First-principles data

## a-HfO2 functionalized with OH at 6.7 groups/nm², intact adsorbed thiophene, coverage 0.84 per nm²
r2SCAN on r2SCAN+rVV10 geometries results
remark: one small patch, and a learned potential made the glass
shift of the vacuum level by the adsorbate (relative to the adsorbate-free surface): -0.05 eV

## clean GaN(10-10), intact adsorbed N2O, coverage 1.01 per nm²
r2SCAN on r2SCAN+rVV10 geometries results
shift of the vacuum level by the adsorbate (relative to the adsorbate-free surface): 0.88 eV

## a-InGaZnO4 functionalized with OH at 6.9 groups/nm², intact adsorbed SiH2(NHtBu)2, coverage 0.43 per nm²
r2SCAN on r2SCAN+rVV10 geometries results
remark: one small patch, and a learned potential made the glass; the surface is metastable, as it has a lower form; a bond of the surface opens
shift of the vacuum level by the adsorbate (relative to the adsorbate-free surface): -0.08 eV

## hydroxylated monoclinic ZrO2(-111), with 4.5 bridging OH per nm², intact adsorbed ZnEt2, coverage 0.75 per nm²
r2SCAN on r2SCAN+rVV10 geometries results
remark: a bond of the surface opens
shift of the vacuum level by the adsorbate (relative to the adsorbate-free surface): 0.10 eV

## bare In0.5Ga0.5As(110), intact adsorbed iPrOH, coverage 0.69 per nm²
r2SCAN on r2SCAN+rVV10 geometries results
remark: the alloy is an ordered stand-in
shift of the vacuum level by the adsorbate (relative to the adsorbate-free surface): -0.60 eV

## low-cristobalite SiO2 (101) facet terminated by single silanols at 4.9/nm², adsorbed product of the step O-Ta(NMe2)4* + O3 → O-Ta(NMe2)3(NMeCH2-OOOH)* (earlier: Ta(NMe2)5 binds at O-H and loses NMe2 as HNMe2), coverage 0.61 per nm²
r2SCAN on r2SCAN+rVV10 geometries results
remark: the product may have lower forms
shift of the vacuum level by the adsorbate (relative to the adsorbate-free surface): -0.73 eV

## hydroxylated β-Ga2O3(010), with 5.8 terminal OH and 5.8 bridging OH per nm², intact adsorbed MoF6, coverage 0.73 per nm²
r2SCAN on r2SCAN+rVV10 geometries results
remark: at best metastable, as a reacted form is lower; a bond of the surface opens
shift of the vacuum level by the adsorbate (relative to the adsorbate-free surface): 0.23 eV

## a-Al2O3 functionalized with OH at 7.2 groups/nm², intact adsorbed Ta(NMe2)5, coverage 0.45 per nm²
r2SCAN on r2SCAN+rVV10 geometries results
remark: one small patch, and a learned potential made the glass; the surface is metastable, as it has a lower form; partly dissociated, with a bond stretched by over 18%; at best metastable, as a reacted form is lower; a bond of the surface opens
shift of the vacuum level by the adsorbate (relative to the adsorbate-free surface): -0.28 eV